DFT results

## LaNiGa2 [#65], r2SCAN structure, axes a < c < b
DFT (PBEsol) results
areal ballistic conductance for transport normal to the (111) plane: 0.674 ×10¹⁵ S/m²